Crystal; Symmetry; Case; Theory; Remark; Result
Ca2GeSiN4; #82; Li incorporated on the Ca sublattice (Li_{Ca}), site 2a: 0 0 0; r²SCAN with HSE06 band edges; further charges may be stable; "transition level above valence band (0/-1) 0.57 eV; transition level below conduction band (0/-1) 4.44 eV"
VCl2; #164; -; r²SCAN+U+rVV10; -; "calculated layer band gap 3.30 eV; calculated layer least direct gap 3.31 eV"